First-principles data

Calculations on Sr2HfTiO6 [Fm-3m, no. 225] with r²SCAN yield a formation energy of -3.53 eV/atom.
Calculations on EuGa4Al8 [I4/mmm, no. 139] with PBE+U yield a formation energy of -0.04 eV/atom.
With SevenNet-0 (machine-learned potential), we obtain for SnGeSi2O8 [C2/m, no. 12] a formation energy of -2.07 eV/atom.
Calculations on CuSnP2 [I-42d] with PBEsol yield a formation energy of -0.03 eV/atom.